Calculated properties

Formula & Symmetry & System & Functional & Remark & Result & expt. \\
\hline
Pt$_{5}$Au$_{3}$ & I4/mmm & Ag on the Au site (next to 4 Au and 8 Pt), site fraction 1/12 & DFT-PBE & - & density of states within about 0.4 eV of the Fermi level 0.918 states/eV per atom & - \\
ZrSnSe$_{2}$S$_{2}$ & P2/m & sheet, thickness of 2 layers & PBE+D3(BJ) & - & mean distance to the nearest neighbour 2.582 Å; height between the outermost atoms 9.001 Å; mean spacing of the layers 5.840 Å & - \\
ZnPS3 & C2/m & Se substituting for S (site 1 of 2), 1 in 18 & rev-vdW-DF2 & - & lattice constant a 5.981 Å; lattice constant b 10.37 Å; lattice constant c 6.737 Å; mean distance from the doped site to its nearest neighbour 2.210 Å; change in volume per atom 1.006 % & - \\
InAl$_{3}$As$_{4}$ & Cm & (010) slab, 8.2 Å thin film & DFT-PBEsol & - & electron affinity 4.21 eV & - \\
C15 ScIr$_{2}$ & Fd$\bar{3}$m & Pt on the Ir site, x_Pt = 25% & DFT (LDA) & - & density of states within about 0.4 eV of the Fermi level 0.850 states/eV per atom & - \\
InAlCO & P3m1 & (11$\bar{2}$0) slab, 6.8 Å thin film & DFT-PBE & doubtful & density of states within about 0.2 eV of the Fermi level 0.123 states/eV per atom & - \\
CuPt-ordered InGaAs2 & R3m & (11-20) surface, 8.3 Å film & DFT-HSE06 & - & theoretical band gap 1.69 eV & bulk Ga0.5In0.5As (alloy, F-43m): band gap 0.81 eV \\
K$_{2}$WO$_{4}$ & C2/m & - & PBE0@PBE & - & theoretical band gap 6.96 eV & - \\
HfTaTe$_{4}$ & P2/m & sheet, thickness of 4 layers & DFT (LDA) & - & density of states within about 0.2 eV of the Fermi level 0.516 states/eV per atom & - \\
matlockite (PbFCl) & - & (100) slab, 10.2 Å thin film & DFT-PBE & - & surface energy 0.31 J/m² & - \\
Ta$_{4}$CoNi & I422 & - & DFT-PBEsol & doubtful: it includes the strain energy of another functional's geometry & energy of mixing from Ta2Co and Ta2Ni in the I4/mcm structure -6.361 meV/atom & - \\
ScHfSi & P6$_{3}$/mmc & (10$\bar{1}$0) slab, 4.0 Å thin film & DFT-PBE & - & density of states within about 0.2 eV of the Fermi level 1.500 states/eV per atom & - \\